* OH-terminated amorphous SiO$_{2}$ (4.1 OH nm⁻²), reaction C5H13O2Si* + H2O → C5H14O3Si + H* at a full inhibitor layer of trimethoxy(propyl)silane (bound by Si(nPr)(OMe)3 + H* → SiC5H13O2* + CH4O; 2.8 per nm²), in-plane cell area 1.45 nm², pressure of the gas 10 Pa: transition-state theory on HSE06-D3(BJ)//r2SCAN+rVV10 (remark: r2SCAN+rVV10 missed its lab check on layers' densities and losses; one patch of a glass that a learned potential made; the loss may only thin the layer; the slab has a lower form) log10 of the net rate per site in s⁻¹, ignoring competing reactions (150 °C) -12.5, log10 of the net rate per site in s⁻¹, ignoring competing reactions (250 °C) -10.1, log10 of the net rate per site in s⁻¹, ignoring competing reactions (350 °C) -8.5, log10 of the net rate per site in s⁻¹, ignoring competing reactions (450 °C) -7.3
* complexation of aqueous [Si(OH)$_{4}$] by C$_{2}$H$_{5}$NO$_{2}$ to form [Si(C$_{2}$H$_{4}$NO$_{2}$)(OH)$_{3}$] with loss of H$_{2}$O, ligand, in any protonation state: acetohydroxamate: r2SCAN-D4/SMD//B3LYP-D4 with no outer waters (remark: not checked against measurements, and ωB97M-V/SMD's mean absolute error on binding constants is 8.1 log units) log10 of the equilibrium constant at 25 °C -1.8
* a-InGaZnO (In:Ga:Zn = 4:2:3), O atom (bonded to 1 In and 2 Ga; 3.71 Å from the defect) at interstitial H (charge -1; as a hydroxyl; nearest metals Zn at 2.3 Å, Ga at 2.5 Å, Zn at 2.6 Å, In at 2.8 Å and Zn at 2.9 Å): LAK on r2SCAN geometries (remark: such values missed their lab check; a learned potential made the glass; it may ionize in a larger cell; metals trap two of the electrons, and in HSE06 such forms are almost never as stable as charge +1; includes a lasting rearrangement of the glass) quadrupole coupling C_Q of ¹⁷O 4.30 MHz
* amorphous InGaZnO4 of low density (5.53 g/cm³), Zn atom (bonded to 4 O at 1.93 to 2.07 Å) (the lower in coupling of 2 such), defect-free, quenched sample 7: HSE06 on r2SCAN geometries (remark: such values missed their lab check; a learned potential made the glass) quadrupole coupling C_Q of ⁶⁷Zn 19.5 MHz
* alpha-aluminum, substitutional Ru atom: r2SCAN meta-GGA (remark: the same calculation in PBEsol missed its lab check) isotropic principal value of the elastic dipole (positive if it expands the crystal) -4.5 eV
* the aqueous cleavage of the Si-N bond of Si(NH2)2(OH)-NHSiH3 (a cluster model of silicon nitride) by H2PO4⁻, 3 further explicit waters, etchant at 1 mol/L, associative path: LC-ωPBE-D3(BJ)/SMD//B3LYP-D4 (remark: this method missed its lab check; the change with temperature is unreliable; ωB97M-V's Si-N barriers are far below those from measured etch rates) log10 of the Eyring rate per bond in s⁻¹ (80 °C, 1 mol/L of etchant) 6.1, log10 of the Eyring rate per bond in s⁻¹ (160 °C, 1 mol/L of etchant) 5.5
* gas-phase reaction BH2(NEtMe) → BH2 + NEtMe: CCSD(T)//PBE0-D3(BJ) (remark: not checked against measurements) bond dissociation enthalpy at 298 K 550.7 kJ/mol
* ZrRhSn in P-62m, hexagonal, geometry optimized at the r²SCAN level: r2SCAN + spin-orbit coupling mean Fermi velocity 5.03 ×10⁵ m/s